First-principles data

Within r2SCAN+rVV10, Zr2ZnN (P63/mmc) is found to have a net moment of 0.0 μB per atom.

Within r²SCAN, Ba3Ti2O6 (I4/mmm) is found to have a volume of 16 Å³ per atom.

Fe3CoP2 (#11) was studied in r²SCAN, where its density equals 7.30 g/cm³, its energy above competing phases equals 8 meV/atom, its cohesive energy equals 4.62 eV/atom and its states at Fermi level equals 0.27 per eV per atom.

SrIrP (#198) was studied in GGA-PBE, where its volume equals 22 Å³ per atom.

Within HSE, Na2TiBr6 (R-3) is found to have a calculated band gap of 2.6 eV.

Na2SiSe3 (#36) was studied in HSE, where its calculated least direct gap equals 3.38 eV.

NaBa2CuO4 (#139) was studied in r²SCAN, where its volume equals 16 Å³ per atom.

Within r²SCAN, Y3MnNi8 (#166) is found to have a volume of 15 Å³ per atom.